Within AMSET without the carriers' screening of phonons (r²SCAN's bands fitted to HSE06's, with spin-orbit coupling), AlNaAs$_{4}$ in Pnma (temperature: 600, bands: hse06, carriers: electrons, doping: 19) is found to have an AMSET-predicted Seebeck coefficient α at 600 K for 10¹⁹ cm⁻³ electron doping of -262 μV/K, a (S²σ)_max (n-type, T = 600 K, AMSET) of 15.1 μW/(cm K²), a peak n-type thermoelectric power factor S²σ at 600 K along the most favorable axis, from AMSET of 31.2 μW/(cm K²), a best-to-worst-axis S²σ ratio at 600 K from AMSET, at the electron concentration that maximizes the best-axis S²σ of 26.6 and a zT_max (n-type, 600 K, assumed κ$_{lat}$) of 0.68.
Within AMSET without the carriers' screening of phonons (r²SCAN's bands fitted to HSE06's, with spin-orbit coupling), ordered Sn$_{0.5}$Ge$_{0.5}$S in P2$_{1}$/c (temperature: 600, bands: hse06, carriers: electrons, doping: 19) is found to have an AMSET-predicted Seebeck coefficient α at 600 K for 10¹⁹ cm⁻³ electron doping of -365 μV/K, a (S²σ)_max (n-type, T = 600 K, AMSET) of 27.1 μW/(cm K²), a peak n-type thermoelectric power factor S²σ at 600 K along the most favorable axis, from AMSET of 55.3 μW/(cm K²), a best-to-worst-axis S²σ ratio at 600 K from AMSET, at the electron concentration that maximizes the best-axis S²σ of 4.4 and a zT_max (n-type, 600 K, assumed κ$_{lat}$) of 0.79.